Calculated properties

PET-MAD-S 1.6 (machine-learned potential) gives Sc2TiCu (space group P4/mmm, tetragonal) ([001] axis strained uniaxially by -1.5%) a volume per atom of 18.9 Å^3/atom.
DFT-PBEsol gives RuB (space group Immm, orthorhombic) a vt (polycrystal) of 4.143 km/s and a Debye temperature from elastic constants of 635.8 K.
PET-OMat-S (machine-learned potential) predicts that TiNb3Co7Ni (space group R3m, rhombohedral) has a Hill-averaged shear modulus GH of 107.9 GPa, an aggregate Young's modulus Y (VRH) of 273.0 GPa, a C11 of 349.2 GPa, a C12 of 125.0 GPa, a C13 of 111.9 GPa and a C33 of 347.3 GPa.
SCAN gives NbPt6Zn (space group P4/mmm, tetragonal) an electronic density of states near the Fermi level (within about 0.2 eV) of 0.493 states/eV per atom.
DFT (LDA) gives TiCoNi2 (space group P4/mmm, tetragonal) (remark: doubtful: it includes the strain energy of another functional's geometry) a formation energy from the elements of -0.45 eV/atom.
DFT-PBEsol gives LaIn3 (space group Pm-3m, cubic) (using the CaIn3 cell parameters) a lowest zone-centre optic mode frequency (negative when imaginary) of 82.70 cm^-1.
PET-MAD-S 1.6 (machine-learned potential) gives CaIr2Ga2 (space group P4/mbm) a Hill-averaged shear modulus GH of 65.89 GPa, an aggregate Young's modulus Y (VRH) of 172.8 GPa, a C11 of 248.8 GPa, a C12 of 124.3 GPa, a C13 of 79.37 GPa and a C33 of 311.1 GPa.
BEEF-vdW predicts that Ba3Mn2S6 (space group I4/mmm, tetragonal) (alternating spin-up and spin-down (100) planes) (remark: doubtful: it includes the strain energy of another functional's geometry) has a total energy relative to the ferromagnetically initialized calculation of 35.09 meV per Mn atom.
DFT-PBEsol predicts that Au3Sn (space group Pmmn) (remark: without LO-TO splitting) has a highest optical phonon frequency at Γ of 137 cm^-1.
DFT-HSE06 gives Fe3Al (space group Fm-3m, cubic) ((111)-plane biaxial strain: -2%) an electronic density of states near the Fermi level (within about 0.2 eV) of 0.405 states/eV per atom, a spin polarisation in the vicinity of the Fermi level of -42.10 % and a max. atomic spin moment ms of 2.871 Bohr magnetons. As measured, unstrained Fe3Al (ordered bcc, Fm-3m) has an ordered moment of 2.14 μB (for Fe, Fe site with eight Fe neighbours).
r2SCAN+D3(BJ) predicts that TaPtSe3Te (space group Cm) (+2% biaxial strain in the (100) plane, other dimensions held) has a calculated Eg of 0.00 eV.
OFR2 predicts that Mg3BN3 (space group P4/mmm) has a calculated minimum direct band gap of 0.523 eV.
PET-MAD-S 1.6 (machine-learned potential) predicts that MgRh4Al3 (space group I4_1/amd, tetragonal) has a vt (polycrystal) of 3.692 km/s and a Debye temperature from elastic constants of 511.5 K.
DFT-HSE06 predicts that Nb10Si7 (space group P-31m, trigonal) has an incompressibility of 207 GPa.
r2SCAN+rVV10 predicts that Al3N2As (space group R32) has an effective mass of electrons of 0.29 m0.
DFT-r2SCAN gives Y3PdAg2 (space group P4/mmm) a formation energy from the elements of -0.54 eV/atom.
DFT-PBEsol predicts that Ti2SbBi (space group R-3m, rhombohedral) (remark: without LO-TO splitting) has a highest optical phonon frequency at Γ of 249 cm^-1.
MACE-MPA-0 (machine-learned potential) predicts that InGa2B2Bi5 (space group R3m, rhombohedral) has a lowest zone-centre optic mode frequency (negative when imaginary) of 17.97 cm^-1.
DFT-r2SCAN predicts that Sc3Ti5N8 (space group R-3m, rhombohedral) has a formation energy from the elements of -2.06 eV/atom.
optB88-vdW gives In6CN2 (space group C2/m, monoclinic) a calculated Eg of 0.00 eV.
MACE-MPA-0 (machine-learned potential) predicts that MgCr5Te8 (space group F-43m, cubic) has a formation energy from the elements of -0.26 eV/atom.
rSCAN predicts that Pt5SnSb (space group P4/mmm, tetragonal) (at a pressure of 12 GPa) has an electronic density of states near the Fermi level (within about 0.2 eV) of 0.377 states/eV per atom.
Stillinger-Weber (force field) gives Hg4SSe3 (space group P3m1, trigonal) a C44 of 18.03 GPa, a Voigt-Reuss-Hill Poisson ratio ν_VRH of 0.339, a polycrystalline P-wave velocity of 3.177 km/s, a vt (polycrystal) of 1.568 km/s and a Debye temperature from elastic constants of 174.0 K.
TM gives NaAlAs (space group C2/m) (remark: doubtful: it includes the strain energy of another functional's geometry) a formation energy from the elements of -0.39 eV/atom.